Task: estimate the PET-MAD-S 1.6+D3(BJ) (machine-learned potential) result for Sn2ZrHfSe8 (C2, no. 5) ((010) biaxial strain, ε = -2%).
Answer: atomic volume 30.7 Å³ per atom

Task: estimate the PBE+D3(BJ) result for W4Se5Te3 (P3m1, no. 156) (uniaxial strain ∥ [1-100]: -1.5%).
Answer: atomic volume 21.2 Å³ per atom